Computed values

HSE06 (relaxed in HSE06) + transition-state theory with r²SCAN prefactors run on oxygen vacancy in low-density amorphous InGaZnO₄ (5.24 g/cm³), simulation cell of 168 atoms, sample ID 4 (remark: a learned potential made the glass; not checked against measurements) finished: log10 of the defect's diffusivity in cm²/s (at 100 °C, Fermi level at the conduction band minimum, with trapping at charge 0) = -25.5, log10 of the defect's diffusivity in cm²/s (at 200 °C, Fermi level at the conduction band minimum, with trapping at charge 0) = -20.7, log10 of the defect's diffusivity in cm²/s (at 300 °C, Fermi level at the conduction band minimum, with trapping at charge 0) = -17.6, log10 of the defect's diffusivity in cm²/s (at 400 °C, Fermi level at the conduction band minimum, with trapping at charge 0) = -15.3
HISS + transition-state theory with r²SCAN prefactors run on oxygen vacancy (V_O) in amorphous indium gallium zinc oxide with In:Ga:Zn = 2:3:1, simulation cell of 174 atoms, sample ID 6 (remark: a learned potential made the glass; not checked against measurements; the highest saddle's energy is only estimated; a lower path may be missing) finished: log10 of the defect's diffusivity in cm²/s (at 100 °C, Fermi level at the conduction band minimum, with trapping at charge 0) = -29.6, log10 of the defect's diffusivity in cm²/s (at 200 °C, Fermi level at the conduction band minimum, with trapping at charge 0) = -23.4, log10 of the defect's diffusivity in cm²/s (at 300 °C, Fermi level at the conduction band minimum, with trapping at charge 0) = -19.3, log10 of the defect's diffusivity in cm²/s (at 400 °C, Fermi level at the conduction band minimum, with trapping at charge 0) = -16.5
HISS + transition-state theory with r²SCAN prefactors run on oxygen vacancy in amorphous mixed In–Ga oxide, metal ratio In:Ga = 1:5, simulation cell of 180 atoms, sample ID 4 (remark: a learned potential made the glass; not checked against measurements; corrected for the glass's own relaxation) finished: log10 of the defect's diffusivity in cm²/s (at 100 °C, Fermi level at the conduction band minimum, with trapping at charge 0) = -32.5, log10 of the defect's diffusivity in cm²/s (at 200 °C, Fermi level at the conduction band minimum, with trapping at charge 0) = -25.7, log10 of the defect's diffusivity in cm²/s (at 300 °C, Fermi level at the conduction band minimum, with trapping at charge 0) = -21.3, log10 of the defect's diffusivity in cm²/s (at 400 °C, Fermi level at the conduction band minimum, with trapping at charge 0) = -18.2
HSE06 (relaxed in HSE06) + transition-state theory with r²SCAN prefactors run on oxygen vacancy in amorphous mixed Ga–Zn oxide, metal ratio Ga:Zn = 1:2, simulation cell of 156 atoms, sample ID 4 (remark: a learned potential made the glass; not checked against measurements) finished: log10 of the defect's diffusivity in cm²/s (at 100 °C, Fermi level at the conduction band minimum, with trapping at charge 0) = -28.3, log10 of the defect's diffusivity in cm²/s (at 200 °C, Fermi level at the conduction band minimum, with trapping at charge 0) = -22.2, log10 of the defect's diffusivity in cm²/s (at 300 °C, Fermi level at the conduction band minimum, with trapping at charge 0) = -18.3, log10 of the defect's diffusivity in cm²/s (at 400 °C, Fermi level at the conduction band minimum, with trapping at charge 0) = -15.5